Computed values

compound, space group, theory, wavelength of the reflectance dip [nm], dip reflectance [%]
Y4Ru3Pt, P4/mmm, DFT-r2SCAN, 400, 37
MnPt2Cu, I4/mmm, DFT-r2SCAN, 570, 55
BaMgGe2, Pnma, DFT-r2SCAN, 670, 39
Y7S8, Fm-3m, DFT-r2SCAN, 450, 3
MgNbGe, P4/nmm, DFT-r2SCAN, 480, 46
SrCaLa2Ir, P4/mmm, DFT-r2SCAN, 690, 51
Sc4Pt3, R-3m, DFT-r2SCAN, 410, 25
PrRuGe, P4/nmm, DFT-r2SCAN, 420, 41